Formula & Case & Method & Remark & Result \\
\hline
near-interface oxygen vacancy in a-La$_2$O$_3$/a-HfO$_2$ & 3.2 Å into the amorphous HfO2 from interface 1, at a site bonded to 4 Hf & HISS & one site in one model; a metastable level in HSE06; the glass itself may hold the carrier; the defect moves or rebonds away from this site; not converged with the cell's size; a lower structure may be missing; the same calculation in HSE06 missed its lab check & defect level (+2/+1) above E$_V$ of a-La$_2$O$_3$ 5.13 eV \\
V_O plus 2 N replacing 2 neighboring O, near the a-La$_2$O$_3$/a-SiO$_2$ heterointerface & 0.5 Å into the amorphous La2O3 from interface 1 & hybrid DFT (HSE06) & one site in one model; this method missed its lab check & defect level (0/-1) above E$_V$ of a-La$_2$O$_3$ 3.57 eV; defect level (-1/-2) above E$_V$ of a-La$_2$O$_3$ 3.70 eV \\